First-principles data

1. CH₃CH(CH₃)O adlayer on the Si/Ti-terminated C54-TiSi₂(131) surface (a < b < c), surface cell area 1.11 nm²: r²SCAN+rVV10//rev-vdW-DF2 (remark: not checked against measurements) mean formation energy per adsorbate (0.9 per nm², against CH4(g), H2O(g) and H2(g)) 0.38 eV, mean formation energy per adsorbate (1.8 per nm², against CH4(g), H2O(g) and H2(g)) 0.35 eV, mean formation energy per adsorbate (2.7 per nm², against CH4(g), H2O(g) and H2(g)) 0.32 eV, mean formation energy per adsorbate (3.6 per nm², against CH4(g), H2O(g) and H2(g)) 0.48 eV, mean formation energy per adsorbate (4.5 per nm², against CH4(g), H2O(g) and H2(g)) 0.70 eV, mean formation energy per adsorbate (5.4 per nm², against CH4(g), H2O(g) and H2(g)) 0.99 eV
2. adlayer of acac on Sc/Si-terminated ScSi(010) (axes c < a < b), 1.16 nm² cell, acac: acetylacetonate: optB88-vdW//rev-vdW-DF2 (remark: not checked against measurements; the program warned about an electronic state; may be far too high, as forms that rebuild the surface were set aside) mean formation energy per adsorbate (4.3 per nm², against CH4(g), H2O(g) and H2(g)) 2.55 eV
3. CHC* on Ni-terminated δ-Ni₂Si(100) (b < a < c), surface cell area 1.05 nm²: r²SCAN+rVV10//rev-vdW-DF2 (remark: not checked against measurements) mean formation energy per adsorbate (1.0 per nm², against CH4(g) and H2(g)) 3.48 eV, mean formation energy per adsorbate (1.9 per nm², against CH4(g) and H2(g)) 3.45 eV, mean formation energy per adsorbate (2.9 per nm², against CH4(g) and H2(g)) 3.47 eV, mean formation energy per adsorbate (3.8 per nm², against CH4(g) and H2(g)) 3.48 eV, mean formation energy per adsorbate (4.8 per nm², against CH4(g) and H2(g)) 3.59 eV, mean formation energy per adsorbate (5.7 per nm², against CH4(g) and H2(g)) 3.65 eV
4. CHC adsorbed on Ir(111), surface cell area 1.03 nm²: r²SCAN+rVV10//rev-vdW-DF2 (remark: the surface itself rearranges) mean formation energy per adsorbate (4.8 per nm², against CH4(g) and H2(g)) 2.91 eV, mean formation energy per adsorbate (5.8 per nm², against CH4(g) and H2(g)) 3.02 eV, mean formation energy per adsorbate (6.8 per nm², against CH4(g) and H2(g)) 3.22 eV, mean formation energy per adsorbate (8.7 per nm², against CH4(g) and H2(g)) 3.57 eV
5. layer of C adatoms on the Si-terminated (110) surface of Mo₃Si, surface cell area 1.35 nm²: rev-vdW-DF2 (remark: not checked against measurements; the surface itself rearranges; lies above a mixture of thinner and denser layers in rev-vdW-DF2) mean formation energy per adsorbate (5.9 per nm², against CH4(g) and H2(g)) 2.29 eV, mean formation energy per adsorbate (11.8 per nm², against CH4(g) and H2(g)) 2.11 eV
6. HCOO adsorbed on Ru(101̄5), surface cell area 1.35 nm²: r²SCAN+rVV10//rev-vdW-DF2 mean formation energy per adsorbate (8.9 per nm², against H2O(g), CH4(g) and H2(g)) 0.99 eV
7. adlayer of NiCp on Ni/Si-terminated NiSi(111), surface cell area 1.54 nm²: RPBE//rev-vdW-DF2 (remark: not checked against measurements; a forced packing, past saturation) mean formation energy per adsorbate (5.2 per nm², against Ni(s), CH4(g) and H2(g)) 7.11 eV
8. atomic H adlayer on Mo(321), surface cell area 1.11 nm²: optB88-vdW//rev-vdW-DF2 mean formation energy per adsorbate (16.2 per nm², against H2(g)) -0.61 eV, mean formation energy per adsorbate (21.6 per nm², against H2(g)) -0.49 eV, mean formation energy per adsorbate (23.4 per nm², against H2(g)) -0.42 eV